Compound & Space group & Case & Theory & EA [eV] \\
\hline
(11-20)-oriented AlYCO surface & P6_3mc, No. 186 & t_film = 3.4 Å & DFT-HSE06 & 1.8 \\